With r2SCAN+U, we obtain for quadruple perovskite NaMn7O12 (Im-3) a bulk modulus B of 201 GPa. With r2SCAN, we obtain for TaNiB (Cmcm) a bulk modulus B of 273 GPa. With r2SCAN+rVV10, we obtain for RbAlGe2O6 (P1) a bulk modulus B of 28 GPa. Calculations on CaAl2O4 (P-1) with r2SCAN yield a bulk modulus B of 155 GPa. Calculations on K3AgCu2O6 (P-1) with r2SCAN+rVV10 yield a bulk modulus B of 64 GPa. Calculations on SrRu2Sb2 (I4/mmm) with r2SCAN yield a bulk modulus B of 87 GPa. Calculations on CaNp2B6 (P6/mmm) with r2SCAN yield a bulk modulus B of 137 GPa. With r2SCAN+rVV10, we obtain for Ba2MoO5 (Pnma) a bulk modulus B of 94 GPa. Calculations on SrGaGe (P63mc) with r2SCAN yield a bulk modulus B of 51 GPa. Calculations on Y5Ir6Ga6 (Im-3m) (spin-unpolarized) with r2SCAN yield a bulk modulus B of 126 GPa. Calculations on Y4O4S3 (Amm2) with r2SCAN yield a bulk modulus B of 102 GPa. Calculations on Lu7Ru2Te2 (Imm2) (spin-unpolarized) with r2SCAN yield a bulk modulus B of 74 GPa.